Computed values

r²SCAN run on 4H-SiC, Ti-for-C substitution (Ti_{C}), 4H polytype, hexagonal (h) C site, charge +2, Ti relaxed off the site, like an interstitial beside a vacancy finished: displacement of Ti from the lattice site = 1.55 Å
r²SCAN run on corundum-type Ga2O3, Ti-for-Ga substitution (Ti_{Ga}), charge +1 finished: displacement of Ti from the lattice site = 0.01 Å